First-principles data

DFT (r2SCAN) run on gallium monoarsenide (GaAs) (F-43m), interstitial Cu at the As core of the 30° Shockley partial, Burgers vector 1/6⟨112⟩, line along ⟨110⟩, glide plane (111), core structure: glide set, with its core atoms paired along the line, one defect per 16.0 Å of line finished: shortest interatomic distance to Cu at the core in charge state -1 = 2.29 angstrom, net atomic charge of Cu at the dislocation core from Löwdin population analysis, charge state -1 = 0.71 e, distance of the lowest-energy site from the dislocation core centre, charge state -1 = 1.1 angstrom, Voronoi excess volume, before segregation, of its most favourable core site at charge -1 = 3.0 %